BaGeSiZn<sub>2</sub> [#107] / DFT (r2SCAN) / colour CIELAB (L*) 77 / colour CIELAB (a*) 2 / colour CIELAB (b*) -3 / colour CIELAB (C*) 4
Mo<sub>6</sub>NbTa<sub>5</sub> [#71] / DFT (r2SCAN) / colour CIELAB (L*) 77 / colour CIELAB (a*) 3 / colour CIELAB (b*) 1 / colour CIELAB (C*) 3